| Formula | Method | Remark | Result |
|---|---|---|---|
| one N atom on free-standing monolayer 1H-WS2 with a double S vacancy spanning both faces at minimum separation | HSE06-D3(BJ) on r2SCAN+rVV10 geometries | r2SCAN+rVV10 missed the one such barrier measured; bonds of the sheet break open; partly strain, at r2SCAN+rVV10's lattice constant | energy of the membrane-crossing transition state relative to the separated atom and sheet -6.27 eV; energy relative to ½ N2 at the transition state for passing through -1.40 eV; E_TS for crossing the sheet vs an adatom on the pristine sheet -5.44 eV |
| Se/graphene (single atom, free-standing sheet, C₆-ring vacancy with its 6 edge atoms replaced by O) | RPBE-D3(0) on r2SCAN+rVV10 geometries | r2SCAN+rVV10 missed the one such barrier measured; partly strain, at r2SCAN+rVV10's lattice constant | energy of the membrane-crossing transition state relative to the separated atom and sheet 0.44 eV |
| lone yttrium atom on a free-standing one-layer 1T-PtS2 membrane with two S vacancies, one in each face and as near each other as possible | r2SCAN+rVV10 | this method missed its lab check; the empty opening is metastable | penetration transition-state energy vs. free atom -5.97 eV; ΔE_TS for passing through the sheet (ref. bulk Y) -1.64 eV; ΔE_TS for passing through the sheet (ref. adatom on pristine sheet) -1.14 eV |
| Cs adatom on free-standing 1L 1H-WSe2 with a V_W + 3V_Se defect complex of adjacent sites, cut from the upper face | rev-vdW-DF2 on r2SCAN+rVV10 geometries | the same calculation in r2SCAN+rVV10 missed its lab check; the saddle is unconfirmed | penetration transition-state energy vs. free atom 1.41 eV; ΔE_TS for passing through the sheet (ref. adatom on pristine sheet) 2.53 eV |